harmonic transition-state theory on RPBE//rev-vdW-DF2 gives Co(TMEDA)(C2H5)Cl* + H* → Co(TMEDA)Cl* + C2H6* on Co(0001) (tmeda: tetramethylethylenediamine) (remark: a pose with a barely broken bond is lower; the barrier may be far too high, as the path may not begin at the reactant's lowest pose; further bonds break past the saddle) a 300 °C reverse rate constant per site at unit coverages, log10(k/s⁻¹) of -10.3. harmonic transition-state theory on RPBE//rev-vdW-DF2 gives the surface reaction SiHCl3* → SiHCl2* + Cl* on the silicon-terminated (111) face of C54-phase TiSi2 at an initial CH3CH(CH3)O coverage of 4.4 per nm² (slab area 1.36 × 10⁻¹⁴ cm² per cell) (remark: the surface itself rearranges; the layer rearranges into a higher form than its reference, and a lower one may exist; an adsorbed state may be short-lived; the layer has a lower arrangement that the search missed; counts from the reactant's rearranged layer; the search may have missed a lower arrangement of the layer; the barrier may be too low, as DFT didn't follow the whole path; a lower path may have been missed) a 300 °C reverse rate constant per site at unit coverages, log10(k/s⁻¹) of 10.0. harmonic transition-state theory on rev-vdW-DF2 gives the reaction SiH3CH3* → SiH2CH3* + H* on Si-terminated tetragonal MoSi2(112) precovered with 5.6 I per nm² (1.24 nm² cell) (remark: this method missed its lab check on clean surfaces' barriers; the layer rearranges into a higher form than its reference, and a lower one may exist; the surface itself rearranges; the barrier may be far too high, as the path may not begin at the reactant's lowest pose; the search may have missed a lower arrangement of the layer) a 300 °C reverse rate constant per site at unit coverages, log10(k/s⁻¹) of 6.1. harmonic transition-state theory on RPBE//rev-vdW-DF2 gives the reaction Pt(CH3)2(Cp)* → Pt(CH3)2* + (Cp)* on Si-terminated PtSi(011) (axes b < a < c) (remark: a pose with a barely broken bond is lower; the barrier may be too low, as DFT didn't follow the whole path) a 300 °C reverse rate constant per site at unit coverages, log10(k/s⁻¹) of 0.6. harmonic transition-state theory on rev-vdW-DF2 gives the reaction Si3H8* → SiH3SiHSiH3* + H* on Ru/Si-terminated CsCl-type RuSi(110) precovered with 7.2 Cl per nm² (0.97 nm² cell) (remark: this method missed its lab check on clean surfaces' barriers; the surface itself rearranges; the layer rearranges into a higher form than its reference, and a lower one may exist; an adsorbate has partly split; an adsorbed state may be short-lived; the barrier may be too high, as the path starts above the reactants' lowest state) a 300 °C reverse rate constant per site at unit coverages, log10(k/s⁻¹) of 6.5. harmonic transition-state theory on r²SCAN+rVV10//rev-vdW-DF2 predicts that the SiH2Cl2* → SiHCl2* + H* step on Si-terminated Mo3Si(110) at a PF3 precoverage of 3.7 nm⁻² (slab area 1.35 × 10⁻¹⁴ cm² per cell) (remark: the same calculation in rev-vdW-DF2 missed its lab check on clean surfaces' barriers; the layer rearranges into a higher form than its reference, and a lower one may exist) has a 300 °C reverse rate constant per site at unit coverages, log10(k/s⁻¹) of 9.5 and a log10 of the reactive sticking coefficient at 300 °C, neglecting site blocking by the layer of 0.0. harmonic transition-state theory on RPBE//rev-vdW-DF2 predicts that the decomposition of adsorbed HI to H and I adatoms on Si-terminated tetragonal-phase WSi2(112) already carrying 4.8 Cl adatoms per square nanometer (slab area 1.24 × 10⁻¹⁴ cm² per cell) (remark: the surface itself rearranges; the layer rearranges into a higher form than its reference, and a lower one may exist) has a 300 °C reverse rate constant per site at unit coverages, log10(k/s⁻¹) of 2.9. harmonic transition-state theory on rev-vdW-DF2 gives the reaction AlH(Cp)* → AlH* + (Cp)* on Al/Ru-terminated RuAl(110) (remark: this method missed its lab check on barriers) a 300 °C reverse rate constant per site at unit coverages, log10(k/s⁻¹) of 9.1.